the gas-phase dissociation AuCl(PMe3) → AuCl + PMe3 by ωB97M-V//ωB97X-D3(BJ) (remark: not checked against measurements) → bond dissociation energy at 0 K 2.98 eV
vapor-phase elimination of atomic F from (CF₃)₂CO to give CF₃C(O)CF₂, parent molecule: hexafluoroacetone by ωB97M-V//ωB97X-D3(BJ) (remark: not checked against measurements) → bond dissociation energy at 0 K 4.71 eV
gas-phase dissociation Mo(O)MeCl → MoMeCl + O by PBE0-D3(BJ)//ωB97X-D3(BJ) (remark: not checked against measurements) → bond dissociation energy at 0 K 6.43 eV
vapor-phase elimination of atomic Cl from LuOCl to give LuO by r2SCAN-D4//ωB97X-D3(BJ) (remark: not checked against measurements) → bond dissociation energy at 0 K 4.50 eV
gas-phase dissociation SiH3(SMe) → SiH3 + SMe by r2SCAN-D4//ωB97X-D3(BJ) (remark: not checked against measurements) → bond dissociation energy at 0 K 3.38 eV
the gas-phase dissociation HfOBr → HfBr + O by B2GP-PLYP-D3(BJ)//ωB97X-D3(BJ) (remark: not checked against measurements; spin-contaminated) → bond dissociation energy at 0 K 7.73 eV
bond scission in a free AgCl(CO) molecule to form AgCl and CO by B2GP-PLYP-D3(BJ)//ωB97X-D3(BJ) (remark: not checked against measurements) → bond dissociation energy at 0 K 1.17 eV
vapor-phase elimination of atomic Br from WClBr₃ to give WClBr₂ by CCSD(T)//ωB97X-D3(BJ) (remark: not checked against measurements) → bond dissociation energy at 0 K 3.17 eV